Calculated properties

When the (110) facet of orthorhombic Co1 Ge1 Ni1 Si1 in Pmm2 (8.9 Å film) is calculated with PBE (remark: doubtful: it includes the strain energy of another functional's geometry), the surface energy is 0.94 J/m². When the (110) surface of zinc-blende CuCl in F-43m (16.8 Å film) is calculated with PET-MAD-S 1.6 (machine-learned potential) (remark: doubtful: the cells may differ in a second way, such as a distortion that only some of them made, so their differences needn't come from the stated change), the surface energy is -0.13 J/m². When the (11-20) facet of trigonal ordered HgS0.5Se0.5 in P3m1 (8.7 Å film) is calculated with LDA (remark: doubtful: it includes the strain energy of another functional's geometry), the surface energy is 0.25 J/m². When the (10-10) facet of hexagonal Ge1 Mn1 Pd1 in P-62m (10.0 Å film) is calculated with LDA, the surface energy is 1.80 J/m². We ran PBEsol on the (10-10) facet of hexagonal Cu1 Sc1 Si1 in P-62m (16.4 Å film) and found that its surface energy is 2.05 J/m². When the (11-20) facet of trigonal Ag2 Al1 Cu1 in P3m1 (8.5 Å film) is calculated with PET-OMat-S (machine-learned potential), the surface energy is 0.99 J/m². We ran PET-MAD-S 1.6 (machine-learned potential) on the (001) surface of Nb2WMo2 in C2/m (8.2 Å film) and found that its surface energy is 3.18 J/m². We ran PET-MAD-S 1.6 (machine-learned potential) on the (11-20) surface of Pb2SSe in P3m1 (6.3 Å film) and found that its surface energy is 0.46 J/m². We ran PBEsol on the (110) facet of tetragonal Ag1 Co1 in P4/nmm (3.9 Å film) and found that its surface energy is 1.72 J/m². When the (111) facet of cubic Ag2O (5.4 Å film) is calculated with revPBE, the surface energy is 0.46 J/m². When the (100) facet of D022 VAl3 (9.4 Å film) is calculated with vdW-DF (remark: doubtful: it includes the strain energy of another functional's geometry), the surface energy is 1.82 J/m². When the (001) facet of tetragonal C3 Hf1 Ta2 in I4/mmm (13.5 Å film) is calculated with r²SCAN, the surface energy is 1.73 J/m². We ran PET-OMat-S (machine-learned potential) on the (110) facet of tetragonal Au1 In1 Sn2 in P4/mmm (9.7 Å film) and found that its surface energy is 0.33 J/m². When the (001) surface of FeSi-type OsSi in P213 (7.2 Å film) is calculated with PET-MAD-S 1.6 (machine-learned potential), the surface energy is 2.99 J/m². We ran PET-OMat-S (machine-learned potential) on the (110) facet of monoclinic Co2 Fe5 in C2/m (3.8 Å film) and found that its surface energy is 2.54 J/m². We ran PET-OMat-S (machine-learned potential) on the (001) facet of monoclinic Mo1 Ni1 Ru1 in C2/m (12.0 Å film) and found that its surface energy is 2.95 J/m². We ran PBE on the (11-20) facet of rhombohedral Al4 Co1 Ru1 in R-3m (6.1 Å film) and found that its surface energy is 1.44 J/m². When the (111) facet of antifluorite K2Te (14.3 Å film) is calculated with PBEsol (remark: doubtful: it includes the strain energy of another functional's geometry), the surface energy is 0.15 J/m². We ran PBEsol on the (110) facet of cubic Be1 Te1 in F-43m (7.9 Å film) and found that its surface energy is 0.53 J/m². We ran PBE on the (001) facet of orthorhombic Ge1 Ni3 Si2 in Pmmn (4.8 Å film) and found that its surface energy is 1.29 J/m². We ran PBE on the (11-20) facet of rhombohedral Au2 Cd1 Hf1 Sn2 in R3m (4.6 Å film) and found that its surface energy is 0.85 J/m². When the (110) facet of tetragonal Al1 Ni1 Ru1 Ti1 in P4mm (8.7 Å film) is calculated with PET-OMat-S (machine-learned potential), the surface energy is 1.89 J/m². We ran MACE-MPA-0 (machine-learned potential) on the (010) facet of monoclinic Al6 Au1 La2 Pt1 in Cm (6.5 Å film) and found that its surface energy is 1.16 J/m². When the (100) facet of monoclinic C5 Si1 Ta6 in C2/m (4.9 Å film) is calculated with PET-OMAD-S (machine-learned potential), the surface energy is 3.67 J/m². We ran PBEsol on the (100) surface of AuCuBi in P4/nmm (4.2 Å film) and found that its surface energy is 0.81 J/m². When the (010) surface of WMo in Cmmm (9.0 Å film) is calculated with PBE, the surface energy is 3.03 J/m². We ran RPBE on the (001) facet of m-HfO2 (7.9 Å film) (remark: doubtful: it includes the strain energy of another functional's geometry) and found that its surface energy is 1.06 J/m². When the (001) facet of cubic Ga1 S8 W4 in F-43m (4.9 Å film) is calculated with PW91 (remark: doubtful: it includes the strain energy of another functional's geometry), the surface energy is 0.44 J/m². We ran PET-OMAD-S (machine-learned potential) on the (110) facet of B2 HfRu in Pm-3m (11.5 Å film) and found that its surface energy is 2.34 J/m². When the (100) facet of tetragonal B2 C1 Ni2 Y1 in I4/mmm (3.5 Å film) is calculated with RPBE (remark: doubtful: it includes the strain energy of another functional's geometry), the surface energy is 2.08 J/m². We ran PBE on the (001) surface of Ag4WO4 in I4/mmm (4.8 Å film) (remark: doubtful: it includes the strain energy of another functional's geometry) and found that its surface energy is 0.14 J/m². When the (111) facet of fluorite-type CoSi2 in Fm-3m (18.4 Å film) is calculated with LDA (remark: doubtful: it includes the strain energy of another functional's geometry), the surface energy is 1.83 J/m².